In4N2PAs (space group P3m1) was studied in r2SCAN meta-GGA, where its lowest zone-center optical phonon frequency (negative if imaginary) equals 35.03 cm⁻¹.

Cu2CaS2 (space group P-3m1, #164) was studied in HSE06 hybrid DFT, where its theoretical direct band gap equals 2.376 eV.

Within r²SCAN+D3(BJ), GeSnS2Te2 (space group P3m1, #156) is found to have a lowest zone-center optical phonon frequency (negative if imaginary) of 21.16 cm⁻¹.

Pt7Ni2 (space group P-31m) (at 5 GPa) was studied in HSEsol, where its net magnetic moment μ equals 0.5 μB/atom.

Mn3Mg3Se4Te2 (space group P3m1, #156) was studied in r2SCAN meta-GGA (remark: not the ground state), where its average volume per atom equals 28 Å³/atom.

SnCuRhMg (space group F-43m, #216) was studied in HSE03, where its theoretical bandgap energy equals 0.0 eV.

copper dialuminide (space group Cmcm, #63) (in the RhAl2 lattice) was studied in BEEF-vdW, where its mean density of states in a window of roughly ±0.2 eV centred on EF equals 0.378 states/eV per atom.

Within r2SCAN meta-GGA, HfTi2Cu2NiAl3 (space group Amm2) is found to have an electron-phonon coupling parameter of 0.224 and an average distance an electron travels between collisions at room temperature of 5.864 nm.